Computed values

S4 Te2 V1 Zr2 (Cm), neutral lithium at an interstitial site, supercell of 27 atoms | rVV10 | DOS within ~0.4 eV of E_F: 0.436 states/eV per atom | spin polarisation in the vicinity of the Fermi level: 62.56 % | M_tot per cell: 4.617 Bohr magnetons | maximum site-projected spin moment: 1.424 Bohr magnetons